DFT results

1. single Ag atom adsorbed on the Cu(111) surface at a biaxial tensile strain of 1.5%: r²SCAN+rVV10 (remark: this method missed its lab check on metal adatoms) adsorption energy from the free atom (negative if bound) -2.724 eV
2. single Ni atom adsorbed on the Rh(111) surface at a biaxial tensile strain of 3%: r²SCAN+rVV10 (remark: this method missed its lab check on metal adatoms; the slab's magnetism may be an artefact) adsorption energy from the free atom (negative if bound) -3.860 eV
3. individual Au atom on the (100) surface of Pt: GGA-PBEsol (remark: the same calculation in r2SCAN+rVV10 missed its lab check on metal adatoms) adsorption energy from the free atom (negative if bound) -3.905 eV